| formula | system | functional | remark | shortest Mo–Mo bond length [Å] | maximum bond distance r_max(Mo–Mo) [Å] | surface–adsorbate Mo–N bond length [Å] |
|---|---|---|---|---|---|---|
| bare Mo(110) | surface Mo atom (bonded to 10 Mo, and to N of the adsorbate; 0.1 Å above the adsorbate-free surface's top heavy atom; one of 5 alike) beside the adsorbed product of the step Ti(NMe2)3* → Ti(NMe2)2* + NMe2* (earlier: Ti(NMe2)4 dissociates at its bond to NMe2), coverage 0.89 per nm² | r²SCAN+rVV10 | the product may have lower forms | 2.67 | 3.28 | 2.22 |